Computed values

Task: estimate the r2SCAN meta-GGA result for the (101) surface plane of LaRhGe (space group Pnma).
Answer: electron work function 2.30 eV

Task: estimate the DFT (PBE) result for the (001) surface of CsRuAs (space group P4/nmm).
Answer: electron work function 1.85 eV